DFT results

- InGa5AlSb7 (Cm), far pair: CAM-B3LYP+SOC (remark: doubtful: it includes the strain energy of another functional's geometry) pair binding energy (negative = bound) -0.021 eV
- Bi₂Cd₉Mg₆Se₁₃ (Cm, no. 8), intermediate defect pair: PBEsol+D3(BJ) (remark: doubtful: it includes the strain energy of another functional's geometry) pair binding energy (negative = bound) -0.176 eV
- GaAl₅Ni₄Pt₂ (Imm2, no. 44), intermediate defect pair: PET-MAD-S 1.6 (machine-learned potential) pair binding energy (negative = bound) 0.159 eV
- Nb8FeS9 (R3m), far pair: r2SCAN+rVV10 (remark: doubtful: the cells may be in different spin or electronic states, so their differences needn't come from the stated change) pair binding energy (negative = bound) -0.774 eV
- La6Au3Cd2Cu10Sn9 (C2), middle pair: r2SCAN meta-GGA (remark: doubtful) pair binding energy (negative = bound) -0.057 eV
- Al₄Ta₂Ti₈C₅Cl (Pm, no. 6), closely spaced dopants: CHGNet 0.3.0 (machine-learned potential) pair binding energy (negative = bound) -0.160 eV
- Li18Th9As16Se2 (C2/m), middle pair: GGA-PBEsol (remark: doubtful) pair binding energy (negative = bound) 0.092 eV
- Pd₆Y₂PS₇ (Cm, no. 8), closely spaced dopants: GGA-PBEsol (remark: doubtful) pair binding energy (negative = bound) -0.034 eV